First-principles data

perovskite GaYO3, Ba on the Y site, substitution level 1/8
functional: r²SCAN
substitution energy: 5.54 eV

La3Bi2Se, (10-10) film, about 12 Å thick (on the ordered crystal's own axes), with Sb for the outermost Bi
functional: r²SCAN
work function: 3.05 eV